Simulation summary

DFT (PBEsol) gives CaLa$_{2}$TiO$_{6}$ (R3, rhombohedral) an a-axis lattice constant of 5.783 Å, a c of 13.94 Å, a D$_{calc}$ of 5.699 g/cc and a nearest-neighbor distance averaged over all atoms of 2.071 Å. HSE06 hybrid DFT gives Al2InGa2As5 (Cm) (-2.4% biaxial strain in the (010) plane) a lowest ω$_{opt}$(Γ) (< 0 if imaginary) of 56.98 cm-1. DFT (PBEsol) gives Zr2VN3 (C2/m) a density of states within about 0.4 eV of the Fermi energy of 0.488 states/eV per atom, a spin polarisation in the vicinity of the Fermi level of 22.21 % and a highest spin moment of any atom of 1.067 μB. r2SCAN meta-GGA gives Ca$_{2}$PdAu (Fm-3m, cubic) (-1% biaxial strain in the (110) plane) an atomic volume of 22 Å3/atom. DFT (PBEsol) predicts that Ca$_{2}$MgRu$_{2}$ (Immm, orthorhombic) has an E$_{form}$ of 0.1 eV/atom. DD-r2SCANH+SOC predicts that MgGa$_{2}$S$_{3}$Te (P1, triclinic) has a calculated bandgap of 3.6 eV. r2SCAN+SOC predicts that IrPt4RuSc6 (#12) (remark: doubtful: the cells may differ in a second way, such as a distortion that only some of them made, so their differences needn't come from the stated change) has a density of states within about 0.4 eV of the Fermi energy of 0.532 states/eV per atom. r2SCAN meta-GGA gives Mg$_{3}$NCl$_{2}$I (Pm, monoclinic) (remark: doubtful: it includes the strain energy of another functional's geometry) an E$_{form}$ of -1.4 eV/atom.